Simulation summary

amorphous SiO2 with 4.1 OH per nm², carrying the product of Mo(CO)6 → Mo(CO)5* + CO, reaction Mo(CO)5* + H2 → Mo(CO)4(H2)* + CO, 1.45 nm² cell / ωB97M-V//r²SCAN+rVV10 (remark: not checked against measurements; a higher saddle may lie on the way; an unconfirmed saddle; one patch of a glass that a learned potential made; the slab has a lower form) / activation barrier from the adsorbed state 0.97 eV / ΔE‡ relative to the separated reactants 0.91 eV